Calculated properties

At the LAK on r2SCAN geometries level, an O atom (bonded to 2 In and 1 Ga; to 2 In, 1 Ga and 1 Zn without the defect; 2.91 Å from the defect) at an O vacancy holding one H (charge -1; as H on metal; the missing O was bonded to 1 Ga and 2 Zn; nearest metals Ga at 1.8 Å, Zn at 2.1 Å, Zn at 2.6 Å, In at 2.9 Å and Ga at 3.1 Å) in low-density amorphous structure of InGaZnO₄ at 5.53 grams per cubic centimetre (remark: such values missed their lab check; a learned potential made the glass; the structure isn't a minimum in HSE06; it may ionize in a larger cell; metals trap two of the electrons, and in HSE06 such forms are almost never as stable as charge +1; includes a lasting rearrangement of the glass) shows a quadrupole coupling C_Q of ¹⁷O of 4.87 MHz.